| crystal | symmetry | case | theory | remark | result |
|---|---|---|---|---|---|
| cubic Zn₄SeS₃ | P-43m | bromine substituting for sulfur, an ordered alloy | r2SCAN with HSE06 band edges | this method missed its lab check | most positive thermodynamically stable charge state 1 e; q_min (lowest stable charge state) 0.00 e |
| tetragonal Al₂SbAs | P-4m2 | vanadium substituting for aluminum, an ordered alloy | r2SCAN+rVV10 with HSE06 band edges | this method missed its lab check | most positive thermodynamically stable charge state 0.00 e; q_min (lowest stable charge state) -1 e |
| GaAl3P4 | P-43m | Se on P's site, an ordered alloy | HSE | a further charge may be stable; this method missed its lab check | most positive thermodynamically stable charge state 1 e; q_min (lowest stable charge state) 0.00 e |
| Ta3N5 | Cmcm | Ir on Ta's site, on the 8f site with 6 N neighbours at a mean 2.09 Å | HSE | a charge may not be stable | most positive thermodynamically stable charge state 6 e |
| monoclinic InAl₇N₈ | Cm | potassium substituting for indium, an ordered alloy | HSE | a further charge may be stable | most positive thermodynamically stable charge state 2 e; q_min (lowest stable charge state) -2 e |
| cubic Ga₇AlAs₈ | F-43m | barium substituting for gallium, an ordered alloy, on the 24g site with 4 As neighbours at a mean 2.46 Å | DD-RSH-CAM | this method missed its lab check | most positive thermodynamically stable charge state 1 e; q_min (lowest stable charge state) -1 e |
| hafnium zirconate (HfZrO₄) | Cmmm | selenium substituting for oxygen, on the 4j site with 2 Hf + 1 Zr neighbours at a mean 2.10 Å | DD-RSH-CAM | a further charge may be stable | most positive thermodynamically stable charge state 6 e; q_min (lowest stable charge state) 0.00 e |
| cubic MgZn₃Se₄ | P-43m | lanthanum substituting for zinc, an ordered alloy | DD-RSH-CAM | this method missed its lab check | most positive thermodynamically stable charge state 1 e; q_min (lowest stable charge state) 0.00 e |
| GaAlSb2 | P-4m2 | vanadium (V, which isn't a vacancy) on Ga's site, an ordered alloy | r2SCAN+rVV10 with HSE06 band edges | a further charge may be stable; this method missed its lab check | most positive thermodynamically stable charge state 0.00 e; q_min (lowest stable charge state) -1 e |